Simulation summary

Task: estimate the PBEsol result for trigonal O$_4$SiSn (P$\bar{3}$m1).
Answer: E$_f$ -1.9 eV per atom